DFT results

At the HSE06 (relaxed in HSE06) level, nitrogen incorporated in place of oxygen in an amorphous oxide of In, Ga and Zn in the atomic ratio 3:1:1 (at an O site originally bonded to Zn at 2.07 Å, In at 2.12 Å, In at 2.16 Å, In at 2.22 Å) (remark: a learned potential made the glass; not checked against measurements, and a related check on crystals missed; one site in one model) shows an effective correlation energy U of -0.65 eV. According to PBE0-D3(BJ)//ωB97X-D3(BJ), the gas-phase dissociative ionization e⁻ + AlMe2(NMe2) → AlMe2⁺ + NMe2 + 2 e⁻ (remark: not checked against measurements) has a 0 K thermochemical limit for the reaction of 10.05 eV. At the DFT (LDA) level, La-substituted polar orthorhombic HfO$_2$ with La on 18.8% of cation sites and 4.69% of the O sites vacant to compensate it (stress-free, one quasi-random Hf26La6O61 cell, single domain, axis 1 the long one and 3 along the polarization as counted from fluorite) (remark: not checked against measurements; the polar phase is strongly distorted) shows a d33 of -1.6 pm/V, a d31 of -1.3 pm/V, a d32 of -0.4 pm/V, a d15 of 1.5 pm/V, a d24 of 5.1 pm/V and a film piezoelectric modulus d33,f under substrate clamping, along c of -2.18 pm/V. According to ωB97X-D3(BJ), gaseous Si(NCO)3⁻ (singlet, anion of: tris(isocyanato)silicon) has a Si–N distance (center to ligand) of 1.816 angstrom and a N–Si–N angle of 96 degrees. According to HSE06 on r2SCAN geometries, an O atom (bonded to 1 In, 1 Ga and 1 Zn; to 2 In, 1 Ga and 1 Zn without the defect; 2.86 Å from the defect) at interstitial H (charge -1; as H on metal; nearest metals In at 1.9 Å, In at 2.0 Å, Zn at 3.3 Å, Zn at 3.3 Å and Ga at 3.3 Å) in amorphous InGaZnO4 (remark: such values missed their lab check; a learned potential made the glass; usually not the lowest form at this charge) has an oxygen-17 quadrupolar coupling C_Q of 5.09 MHz. According to HSE06 on r2SCAN geometries, an O atom (bonded to 3 Ga at 1.88 to 1.93 Å) in amorphous Ga2O3 (defect-free, quenched sample 3) (remark: such values missed their lab check; a learned potential made the glass) has an oxygen-17 quadrupolar coupling C_Q of 5.43 MHz. According to r2SCAN on r2SCAN+rVV10 geometries, an F atom (in CHF; bonded to C) of reacted CF2 (split into CHF (with H from the slab, on O) and F (on Hf)) on hydroxyl-covered monoclinic HfO$_2$($\bar{1}$11) with OH densities of 2.3 nm⁻² (terminal) and 2.3 nm⁻² (bridging) (coverage 0.76 per nm²) (remark: other products may be lower; less sure, as electrons probably drifted into a level that the hole pulls down) has a net Bader charge of the core-ionized fluorine atom, core-hole charge included of 0.07 e and a ΔN$_{Bader}$ of the adsorbate (core-hole state minus ground state, overestimates charge transfer) of 0.35. According to DFT (r2SCAN), an In atom (bonded to 5 O; to 6 O without the defect; 2.60 Å from the defect) at interstitial H (charge -1; as H on metal; nearest metals Zn at 1.7 Å, In at 1.9 Å, In at 2.6 Å, Zn at 2.7 Å and In at 3.0 Å) in amorphous InGaZnO_x (In/Ga/Zn molar ratio 2/1/1) (remark: not checked against measurements; a learned potential made the glass; usually not the lowest form at this charge; without the cell's charged background, about 0.2 eV higher per unit of positive charge; with the core hole its sign may differ) has an initial-state chemical shift of the In 1s binding energy from its mean in the defect-free film of 0.00 eV and an initial-state chemical shift of the In 1s XPS binding energy from the same atom's defect-free value of 0.18 eV.